{"compound": "Zn₂In₂O₅", "space_group": "P6₃/mmc", "method": "MACE-MPA-0 (machine-learned potential)", "shear modulus (Hill average) [GPa]": 44.02, "Young's modulus (Hill average) [GPa]": 119.2, "elastic constant C11 [GPa]": 208.8, "elastic constant C12 [GPa]": 140.8, "elastic constant C13 [GPa]": 82.49, "elastic constant C33 [GPa]": 201.8}